When NiSiAsO [P4/nmm, #129] is calculated with DFT (r2SCAN), the average Bader charge of Ni is 0.04 e, the average Bader charge of Si is 1.77 e, the average Bader charge of As is -0.13 e and the average Bader charge of O is -1.69 e.
We ran DFT (r2SCAN) on LaZn2Ga4 [Cmmm, #65] and found that its average Bader charge of La is 1.48 e, its average Bader charge of Zn is -0.27 e and its average Bader charge of Ga is -0.23 e.